{"formula": "Al₃Pd₂Ru", "sg": "P4/mmm", "xc": "HISS", "calculated Eg [eV]": 0.00}
{"formula": "CaLiBi", "sg": "I4/mmm", "xc": "TPSS", "DOS within ~0.2 eV of EF [states/eV per atom]": 0.314}
{"formula": "MgSTe₄Zn₄", "sg": "I4̄", "xc": "LDA", "conduction-band effective mass [m0]": 0.11}
{"formula": "GeO₄Sc₂", "sg": "R3̄m", "xc": "r2SCAN+D3(BJ)", "ΔEf [eV per atom]": -2.24}
{"formula": "GeSeSn₃Te₃", "sg": "Amm2", "xc": "HISS", "remark": "doubtful", "harmonic mean of the directional hole effective masses [m0]": 0.057}
{"formula": "PbSe₄Zn₃", "sg": "P4̄3m", "xc": "r2SCAN+rVV10+SOC", "ΔEf [eV per atom]": -0.58}
{"formula": "ordered ZnS₀.₂₅Se₀.₇₅", "sg": "P4̄3m", "xc": "HSE06", "calculated lowest direct bandgap [eV]": 2.598}
{"formula": "In2Ga3BSb6", "sg": "Pmm2", "xc": "PET-OMat-S (machine-learned potential)", "Debye temperature ΘD from the average sound velocity [K]": 226.5}
{"formula": "brownmillerite-type In₂O₅Sr₂", "case": "+1.6% [100] uniaxial strain, lateral dimensions fixed", "xc": "r2SCAN+D3(BJ)+SOC", "calculated lowest direct bandgap [eV]": 1.418}
{"formula": "GeNiPd", "sg": "P4/nmm", "case": "biaxially strained by -1.5% in the (110) plane", "xc": "PBEsol", "cell volume per atom [Å³/atom]": 13.1}
{"formula": "Nb2Sn", "sg": "Cmmm", "case": "on the lattice of Hf2Sn", "xc": "PBEsol", "DOS within ~0.2 eV of EF [states/eV per atom]": 0.715}
{"formula": "CrNb₆", "sg": "C2/m", "xc": "r2SCAN", "cell volume per atom [Å³/atom]": 17.1}